Calculated properties

With rev-vdW-DF2, we obtain for Ru(PF3)2* on Al-terminated RuAl(100) a shortest adsorbate-to-substrate Ru–Al bond distance of 2.55 Å, a nearest-neighbor distance from adsorbate Ru to surface Ru of 2.99 Å, a shortest adsorbate-to-substrate P–Al bond distance of 2.93 Å, a ruthenium–phosphorus bond length in the adsorbate of 2.19 Å and a maximum F–P bond distance in the adsorbate of 1.61 Å.